hexagonal Eu<sub>2</sub>SnCl<sub>6</sub> (No. 189) | r2SCAN+rVV10 | ΔE<sub>Q</sub>(¹¹⁹Sn) 0.31 mm/s
cubic CaCdIn<sub>6</sub> (No. 225) | r2SCAN, for the best-conducting or the mean polarisation | energy of the lowest-lying plasmon mode for the most conducting or the mean polarization 11.08 eV